DFT results

rev-vdW-DF2 run on the reaction IrCp(CO)2* → Ir(CO)2* + (Cp)* on Ir(111) precovered with 7.4 O per nm², 1.61 nm² cell (remark: the barrier may be far too high, as the path may not begin at the reactant's lowest pose; DFT didn't follow the whole path) finished: TS Ir···C distance (bond cleavage) = 2.88 Å, abs(ν_imag) at the TS, rigid slab = 102 cm⁻¹, net Bader charge of the adsorbate at the transition state = 0.27 e, zero-point energy correction to the forward activation energy = -0.03 eV